amorphous HfO2 surface with an OH density of 6.7 nm⁻², reaction O-H* + Hf(MeCp)2Me(OMe) → O-Hf(MeCp)2Me* + MeOH (Hf(MeCp)2Me(OMe) = methoxo(methyl)bis(methylcyclopentadienyl)hafnium) at a full inhibitor layer of butanethiol (bound by BuSH + OH* → C4H9S* + H2O; 3.3 per nm²), 1.19 nm² cell, gas at 10 Pa | transition-state theory on rev-vdW-DF2//r2SCAN+rVV10 (remark: not checked against measurements; a surface atom is drawn up, over an unknown barrier; an unconfirmed saddle; one patch of a glass that a learned potential made; other bonds change too; the separated products may be too high; with estimated vibrations) | log10 of the site-normalized net reaction rate in s⁻¹ at 150 °C, with competing channels neglected -16.0 | log10 of the site-normalized net reaction rate in s⁻¹ at 250 °C, with competing channels neglected -13.9 | log10 of the site-normalized net reaction rate in s⁻¹ at 350 °C, with competing channels neglected -12.4
amorphous Al2O3 with 7.2 F per nm², reaction MoF6 → MoF5* + F*, 1.11 nm² cell, gas at 10 Pa | transition-state theory on optB88-vdW//r2SCAN+rVV10 (remark: r2SCAN+rVV10 missed its lab check on sticking probabilities; a lower, reacted state exists; includes a rearrangement of the surface; one patch of a glass that a learned potential made; the product can fall back, so it assumes a further step that takes 1 s; the slab has a lower form) | log10 of the site-normalized net reaction rate in s⁻¹ at 150 °C, with competing channels neglected 2.6 | log10 of the site-normalized net reaction rate in s⁻¹ at 250 °C, with competing channels neglected 2.4 | log10 of the site-normalized net reaction rate in s⁻¹ at 350 °C, with competing channels neglected 2.1 | log10 of the site-normalized net reaction rate in s⁻¹ at 450 °C, with competing channels neglected 0.7
amorphous SiO2 with 4.1 Si-CH3 per nm², reaction C-H* + RuO4 → C-(RuO4·H)*, 1.45 nm² cell, gas at 10 Pa | transition-state theory on optB88-vdW//r2SCAN+rVV10 (remark: r2SCAN+rVV10 missed its lab check on sticking probabilities; a lower, reacted state exists; may include the release of crowding strain; one patch of a glass that a learned potential made; the product can fall back, so it assumes a further step that takes 1 s; the slab may have a lower form) | log10 of the site-normalized net reaction rate in s⁻¹ at 150 °C, with competing channels neglected -8.4 | log10 of the site-normalized net reaction rate in s⁻¹ at 250 °C, with competing channels neglected -6.7 | log10 of the site-normalized net reaction rate in s⁻¹ at 350 °C, with competing channels neglected -5.9 | log10 of the site-normalized net reaction rate in s⁻¹ at 450 °C, with competing channels neglected -6.5
bare Ru(0001), reaction RuCp2 → C10H9Ru* + H* (by C-H scission; RuCp2 = bis(cyclopentadienyl)ruthenium) at a full inhibitor layer of butanal (bound by butanal → C4H7O* + ½ H2; 3.8 per nm²), 1.57 nm² cell, gas at 10 Pa | transition-state theory on r2SCAN+rVV10 (remark: not checked against measurements; assumes that the H is carried off; the inhibitors move aside, over an unknown barrier; with estimated vibrations) | log10 of the site-normalized net reaction rate in s⁻¹ at 150 °C, with competing channels neglected -12.1 | log10 of the site-normalized net reaction rate in s⁻¹ at 250 °C, with competing channels neglected -9.9 | log10 of the site-normalized net reaction rate in s⁻¹ at 350 °C, with competing channels neglected -8.3
β-Si3N4(0001) with 6.0 OH and 6.0 NH per nm², reaction O-H* + Hf(NMe2)4 → O-Hf(NMe2)3* + HNMe2 (Hf(NMe2)4 = tetrakis(dimethylamido)hafnium) at a full inhibitor layer of bis(dimethylamino)dimethylsilane (bound by SiMe2(NMe2)2 + H* → SiC4H12N* + C2H7N; 2.0 per nm²), 1.50 nm² cell, gas at 10 Pa | transition-state theory on rev-vdW-DF2//r2SCAN+rVV10 (remark: not checked against measurements; a higher saddle may lie on the way; from a constrained structure, not a true saddle; the separated products may be too high; the slab has a lower form; with estimated vibrations) | log10 of the site-normalized net reaction rate in s⁻¹ at 150 °C, with competing channels neglected -26.7 | log10 of the site-normalized net reaction rate in s⁻¹ at 250 °C, with competing channels neglected -22.1 | log10 of the site-normalized net reaction rate in s⁻¹ at 350 °C, with competing channels neglected -19.0
bare W(110), reaction [CH2O]* + Hf(NMe2)4 → NMe2* + [CH2O]Hf(NMe2)3* (Hf(NMe2)4 = tetrakis(dimethylamido)hafnium) at a full inhibitor layer of trimethoxy(propyl)silane (bound by Si(nPr)(OMe)3 → SiC5H13O2* + CH2O* + ½ H2; 2.0 per nm²), 1.48 nm² cell, gas at 10 Pa | transition-state theory on rev-vdW-DF2//r2SCAN+rVV10 (remark: not checked against measurements; an unconfirmed saddle; the product can fall back, so it assumes a further step that takes 1 s; with estimated vibrations) | log10 of the site-normalized net reaction rate in s⁻¹ at 150 °C, with competing channels neglected -31.4 | log10 of the site-normalized net reaction rate in s⁻¹ at 250 °C, with competing channels neglected -29.2 | log10 of the site-normalized net reaction rate in s⁻¹ at 350 °C, with competing channels neglected -27.6
bare TiN(100) slab, reaction Mo(PhEt)2 → Mo(PhEt)* + PhEt* (Mo(PhEt)2 = bis(ethylbenzene)molybdenum) at a full inhibitor layer of 3-hexyne (bound by hexyne → C6H9* + ½ H2; 2.8 per nm²), less one molecule per cell,, 1.78 nm² cell, gas at 10 Pa | transition-state theory on r2SCAN+rVV10 (remark: not checked against measurements; a by-product's leaving isn't counted; a structure isn't fully relaxed; from a constrained structure, not a true saddle; other bonds change too; the inhibitors move aside, over an unknown barrier; with estimated vibrations) | log10 of the site-normalized net reaction rate in s⁻¹ at 150 °C, with competing channels neglected -10.1 | log10 of the site-normalized net reaction rate in s⁻¹ at 250 °C, with competing channels neglected -8.6 | log10 of the site-normalized net reaction rate in s⁻¹ at 350 °C, with competing channels neglected -7.7
Mo(110) (clean surface), reaction Mo(NMe2)4 → Mo(NMe2)3* + NMe2* (Mo(NMe2)4 = tetrakis(dimethylamido)molybdenum) at a full inhibitor layer of acetylacetone (enol) (bound by Hacac → C5H7O2* + ½ H2; 3.3 per nm²), less one molecule per cell,, 1.54 nm² cell, gas at 10 Pa | transition-state theory on rev-vdW-DF2//r2SCAN+rVV10 (remark: not checked against measurements; a product has no bond to the surface, and might desorb; a structure isn't fully relaxed; from a constrained structure, not a true saddle; the product can fall back, so it assumes a further step that takes 1 s; with estimated vibrations) | log10 of the site-normalized net reaction rate in s⁻¹ at 150 °C, with competing channels neglected -19.1 | log10 of the site-normalized net reaction rate in s⁻¹ at 250 °C, with competing channels neglected -18.7 | log10 of the site-normalized net reaction rate in s⁻¹ at 350 °C, with competing channels neglected -18.5